transition-state theory with Eckart tunneling on r2SCAN-D4//ωB97X-D3(BJ) run on the gas-phase ligand exchange Rh(cod)Cp + Al(CH3)3 → Rh(CH3)(cod) + Al(CH3)2Cp, cod: 1,5-cyclooctadiene (remark: not checked against measurements) finished: log₁₀ of the second-order rate constant (cm³ molecule⁻¹ s⁻¹) in the infinite-pressure limit at 100 °C = -28.8, log₁₀ of the second-order rate constant (cm³ molecule⁻¹ s⁻¹) in the infinite-pressure limit at 200 °C = -24.4, log₁₀ of the second-order rate constant (cm³ molecule⁻¹ s⁻¹) in the infinite-pressure limit at 300 °C = -21.9, log₁₀ of the second-order rate constant (cm³ molecule⁻¹ s⁻¹) in the infinite-pressure limit at 400 °C = -20.7
DFT-r2SCAN run on vacancy-compensated Gd-doped Pca2₁ Hf0.5Zr0.5O2, Gd on 12.5% of cation sites and vacancies on 3.12% of O sites, (001)-oriented film, ε = 0% (biaxial), one Hf14Zr14Gd4O62 special quasirandom structure, monodomain, x1 along the long cell axis, x3 along P referenced to fluorite (remark: not checked against measurements) finished: piezoelectric coefficient e33 = -0.71 C/m2, piezoelectric coefficient e31 = -0.48 C/m2, piezoelectric coefficient e32 = -1.13 C/m2, piezoelectric coefficient e15 = 0.11 C/m2, piezoelectric coefficient e24 = 0.66 C/m2
rev-vdW-DF2 run on one Ge-for-Si substitution 1.5 Å deep in CoSi2(111) with Si termination finished: vertical position of Ge above the clean surface's outermost atoms = -1.45 angstrom, distance of Ge from the ideal lattice position = 0.01 angstrom, shortest Ge–Co distance = 2.35 angstrom, shortest Ge–Si distance = 2.68 angstrom, net charge on germanium (Bader partitioning) = 0.21 e, greatest distance moved by a host atom = 0.06 angstrom
r2SCAN+rVV10//rev-vdW-DF2 run on c-CCHCHCHCH on HfN(100) with mixed Hf/N termination (remark: the same calculation in rev-vdW-DF2 missed its lab check; the program warned about an electronic state) finished: E_form using CH4 gas and H2 gas as references = 5.09 eV